Calculations on a free-standing 0.5 nm thick (100) film of AuAl2 (Fm-3m) (3 atomic layers, both faces Al-terminated, 300 K, current along [011]) with r2SCAN meta-GGA (remark: not checked against measurements) yield a ballistic-limit G/W (chemical potential shift Δμ = -0.2 eV) of 5.51 G₀/nm, a ballistic-limit G/W (chemical potential shift Δμ = -0.1 eV) of 6.25 G₀/nm, a ballistic-limit G/W (chemical potential shift Δμ = +0.1 eV) of 7.38 G₀/nm and a ballistic-limit G/W (chemical potential shift Δμ = +0.2 eV) of 6.88 G₀/nm.
With r2SCAN meta-GGA, we obtain for an unsupported (11-20) film with a thickness of 0.2 nm, made of Cu-Al compound Cu2Al3 (P-3m1) (1 atom thick, at 300 K, current in the [0001] direction) (remark: not checked against measurements) a ballistic-limit G/W (chemical potential shift Δμ = -0.2 eV) of 3.84 G₀/nm, a ballistic-limit G/W (chemical potential shift Δμ = -0.1 eV) of 3.79 G₀/nm, a ballistic-limit G/W (chemical potential shift Δμ = +0.1 eV) of 2.79 G₀/nm and a ballistic-limit G/W (chemical potential shift Δμ = +0.2 eV) of 2.26 G₀/nm.